First-principles data

Within MACE-MPA-0 (machine-learned potential), Sn₂AuNi₂ (P3m1) (at 12 GPa) is found to have a lowest Γ-point phonon frequency excluding acoustic modes (imaginary reported as negative) of 91.60 cm^-1.
Ca2SnGeS4 (P2/m) (on the lattice of Ca2SnGeSe4) was studied in GGA-PBEsol, where its lowest Γ-point phonon frequency excluding acoustic modes (imaginary reported as negative) equals -91.73 cm^-1.